Pd1 Ti3 (No. 123), neutral Pd vacancy (V_{Pd}), under palladium-rich conditions by r²SCAN -> defect formation energy 3.26 eV
N6 W1 Zr3 (No. 36), neutral W vacancy (V_{W}), under tungsten-rich conditions by r2SCAN+rVV10 -> defect formation energy 5.58 eV
ilmenite-type CdSnO₃, neutral Sn vacancy (V_{Sn}), under tin-rich conditions by r²SCAN -> defect formation energy 10.53 eV
C4 Co1 Pr3 (No. 12), neutral C vacancy (V_{C}), under carbon-rich conditions by r²SCAN -> defect formation energy 1.83 eV
Ag1 Cu2 Lu2 (No. 127), neutral Cu vacancy (V_{Cu}), under copper-rich conditions by r²SCAN -> defect formation energy 0.67 eV
Cu3 Ni4 O12 Y1 (No. 204), neutral O vacancy (V_{O}), under oxygen-rich conditions by r²SCAN -> defect formation energy 1.89 eV
Sr2PtZn3 (Fmmm), neutral Zn vacancy, Zn-rich by r²SCAN -> defect formation energy 0.71 eV
CaRhO3 (Cmcm), neutral O vacancy, O-rich by r²SCAN -> defect formation energy 3.11 eV
In4 La2 Pd3 (No. 62), neutral La vacancy (V_{La}), under lanthanum-rich conditions by r²SCAN -> defect formation energy 3.37 eV
Ag2 Rb2 S4 Zr1 (No. 21), neutral S vacancy (V_{S}), under sulfur-rich conditions by r2SCAN+rVV10 -> defect formation energy 3.23 eV
C5 Ti4 W1 (No. 87), neutral C vacancy (V_{C}), under carbon-rich conditions by r²SCAN -> defect formation energy 0.43 eV
Fe1 Pt2 (No. 141), neutral Fe vacancy (V_{Fe}), under iron-rich conditions by r²SCAN -> defect formation energy 1.51 eV
Ge1 O4 Ti1 (No. 65), neutral O vacancy (V_{O}), under oxygen-rich conditions by r²SCAN -> defect formation energy 4.51 eV
CaPbTe2 (R-3m), neutral Te vacancy, Te-rich by r2SCAN+rVV10 -> defect formation energy 3.16 eV
Ga1 O2 Sn1 (No. 166), neutral O vacancy (V_{O}), under oxygen-rich conditions by r²SCAN -> defect formation energy 4.21 eV
Ba2Pt2In (C2/c), neutral Ba vacancy, Ba-rich by r²SCAN -> defect formation energy 2.29 eV
Al2 Ge1 Mg1 N4 (No. 31), neutral N vacancy (V_{N}), under nitrogen-rich conditions by r²SCAN -> defect formation energy 4.83 eV
orthorhombic NaBF₄, neutral B vacancy (V_{B}), under boron-rich conditions by r2SCAN+rVV10 -> defect formation energy 14.12 eV
Ag3 Hg2 In3 Te8 (No. 81), neutral Ag vacancy (V_{Ag}), under silver-rich conditions by r2SCAN+rVV10 -> defect formation energy 0.39 eV
Ca3 Mo2 O7 (No. 36), neutral Mo vacancy (V_{Mo}), under molybdenum-rich conditions by r²SCAN -> defect formation energy 1.62 eV
La2CoGaO6 (R-3), neutral O vacancy, O-rich by r2SCAN+rVV10 -> defect formation energy 4.70 eV
O7 Sn2 Sr3 (No. 63), neutral O vacancy (V_{O}), under oxygen-rich conditions by r²SCAN -> defect formation energy 4.63 eV
Sc2In2N (R-3m), neutral N vacancy, N-rich by r²SCAN -> defect formation energy 4.88 eV
Al1 N1, neutral N vacancy (V_{N}), under nitrogen-rich conditions by GGA-PBEsol -> defect formation energy 6.10 eV